| Crystal | Space group | System | Functional | Volume [Å^3/atom] |
|---|---|---|---|---|
| monoclinic ordered Ga0.75Al0.25N | Pm, no. 6 | (001) biaxial strain, ε = -2% | PET-OMAD-S (machine-learned potential) | 11 |
| monoclinic Lu2Cu9Cr3As7 | Pm, no. 6 | - | PBE | 15 |